DFT results

A sheet of La2GeBr2 (space group R-3m) (2 layers) was studied in r2SCAN+rVV10, where its valence band maximum below the vacuum level equals 4.89 eV.